At the transition-state theory on r²SCAN+rVV10 level, the reaction Ru(EtCp)2 → C14H17Ru* + H* (by C-H scission; Ru(EtCp)2 = bis(ethylcyclopentadienyl)ruthenium) at a full inhibitor layer of hexanethiol (bound by HexSH → C6H13S* + ½ H2; 6.1 per nm²) on clean (111) surface of copper (1.48 nm² supercell, gas pressure 10 Pa) (remark: not checked against measurements; a surface atom is drawn up, over an unknown barrier; from a constrained structure, not a true saddle; with estimated vibrations) shows a Arrhenius activation energy of the reaction from the adsorbed state (250 °C) of 5.96 eV, a log10 of the prefactor of the reaction from the adsorbed state in s⁻¹ (250 °C) of 13.9, a log10 of the rate constant of the reaction from the adsorbed state in s⁻¹ (250 °C) of -43.5 and a log10 of the reaction probability per collision (250 °C) of -58.5.